With AIREBO (force field), we obtain for a two-dimensional crystal of carbon in Fmmm, no. 69 (4L) (remark: doubtful: it includes the strain energy of another functional's geometry) an energy of cleavage of 0.3 J/m².